Computed values

When Mg6MnFeO8 (P4/mmm) is calculated with r2SCAN+U, the volume per atom is 9.7 A^3/atom.

We ran hybrid DFT (HSE06) on LaHS (P63/mmc) and found that its theoretical energy gap is 3.15 eV.

We ran r2SCAN+U on Na2NiRhO4 (P2/m) and found that its theoretical band gap in the semiconducting spin channel is 2.24 eV.

When Hf2Fe3Ir (P63/mmc) is calculated with DFT (r2SCAN), the first-neighbor distance r(Fe–Fe) is 2.40 Å, the closest Fe–Ir contact distance is 2.56 Å and the closest Hf–Ir contact distance is 2.91 Å.

When C7H4F2O2 (P21/c) is calculated with r2SCAN+rVV10, the E(VB) − E(VB−1) is 0.00 eV.

When Cs3HIBr (P21/m) is calculated with r2SCAN+rVV10, the 4p-projected electron count per Br site in the occupied bands is 5.8 and the band center ε_4p − E_VBM of occupied Br states is -2.53 eV.

When C3H6Cl4CuN2O (P21/c) is calculated with r2SCAN+rVV10, the C11 is 37.8 GPa, the C12 is 19.9 GPa, the C13 is 8.5 GPa, the C22 is 24.8 GPa, the C23 is 11.3 GPa and the C33 is 27.0 GPa.

We ran DFT (r2SCAN) on CaMgAg4In2 (R-3m) and found that its 4d-projected electron count per Ag site in the occupied bands is 9.8, its mean energy of the filled silver 4d states measured from the Fermi level is -5.32 eV, its 5s-projected electron count per In site in the occupied bands is 1.5, its mean energy of the filled indium 5s states measured from the Fermi level is -5.85 eV, its 5p-projected electron count per In site in the occupied bands is 3.1 and its mean energy of the filled indium 5p states measured from the Fermi level is -2.61 eV.